Computed values

| Formula | Symmetry | Case | Method | Calculated lowest direct bandgap [eV] |
|---|---|---|---|---|
| GaAl₂As₃ (11-20) surface | P3m1 | slab thickness = 4.0 Å | PBEsol+D3 | 2.033 |
| Cd₂STe (010) surface | Pmc2₁ | slab thickness = 15.0 Å | HSE06 | 1.513 |
| CdHg₂SeTe₂ (100) surface | Cmc2₁ | slab thickness = 20.2 Å | HISS+SOC | 1.090 |
| In₄AlAs₃Sb₂ (11-20) surface | R3m | slab thickness = 6.5 Å | HSE12 | 1.206 |